r²SCAN predicts that BeCu2S4Si (I-42m) (remark: signs depend on the cell's orientation) has an electrons' part of the Pockels coefficient (r63) of 0.59 pm/V and an electrons' part of the Pockels coefficient (r41) of 0.52 pm/V.

r2SCAN + SOC predicts that holes in ordered Mg0.5Zn0.5Te (P3m1) has a Seebeck coefficient at 600 K (doping 1e+18 per cm³) of 578 μV/K, a Seebeck coefficient at 600 K (doping 1e+19 per cm³) of 383 μV/K, a Seebeck coefficient at 600 K (doping 1e+20 per cm³) of 206 μV/K and a Seebeck coefficient at 600 K (doping 1e+21 per cm³) of 68 μV/K.

r²SCAN predicts that Er2OS2 (P2_1/c) (300 K) has a frequency below which heat is carried in 100 nm grains (50%) of 55 cm-1 and a frequency below which heat is carried in 100 nm grains (90%) of 165 cm-1.

r²SCAN gives Co2CrGa (Fm-3m) a rms displacement along one axis at 0 K (Co) of 0.039 Å, a rms displacement along one axis at 0 K (Cr) of 0.039 Å and a rms displacement along one axis at 0 K (Ga) of 0.038 Å.